DFT results

Crystal & Space group & Case & Functional & Remark & Result \\
\hline
α-quartz silica & P3$_2$21, #154 & defect pair of C at the Si position and a native O interstitial, charge +1, spin 1/2, about C1 symmetry, nucleus: O with 1 O at 1.33 Å and 1 Si at 1.71 Å, 1.33 Å from the atom with the most spin & r²SCAN on HSE06 geometries & - & quadrupole coupling eQVzz/h of ¹⁷O -12.7 MHz; net spin on the atom (in its Voronoi cell) 0.267 electrons \\
IGZO & P2/m, #10 & defect pair of Hf at the In position and a native O interstitial, Ga and Zn ordered in rows, charge +2, spin 1/2, on the In site with 6 O at a mean 2.19 Å, about Cs symmetry, nucleus: O with 1 O at 1.32 Å, 1 Ga at 2.22 Å and 1 Hf at 2.30 Å, part of the defect and with the most spin & r²SCAN on HSE06 geometries & the sign means little, as η is near 1 & quadrupole coupling eQVzz/h of ¹⁷O 12.7 MHz \\